Computed values

| Formula | Case | Functional | Remark | ε(0/-1) − E_VBM, In0.5Ga0.5As [eV] |
|---|---|---|---|---|
| near-interface indium vacancy in the Al2O3/As-terminated In0.5Ga0.5As(001) stack | 8.4 Å deep in In0.5Ga0.5As at the lower interface 2, As-terminated In0.5Ga0.5As(001)/Al2O3, 4 As neighbours | TASK | one site in one model; one charge is only metastable; the defect moves or rebonds away from this site; a broken-symmetry spin state; the same calculation in HSE06 missed its lab check | -0.22 |